a-GeSe$_{2}$, reaction Ge-Se + H2O → Ge-OH + H-Se of one molecule with one Ge-Se bond, once the molecule has reacted with one 2.41 Å bond between the attacked Ge (bonded to 4 Se) and the leaving Se (bonded to 2 Ge, bond angle 108°), selected for its low transition state
functional: r²SCAN+rVV10
remark: a learned potential made the glass
distance from the attacked Ge to the leaving Se: 4.32 Å
distance from the attacked Ge to the molecule's O: 1.80 Å
distance from the molecule's O to the transferred H: 1.84 Å
distance from the leaving Se to the transferred H: 1.50 Å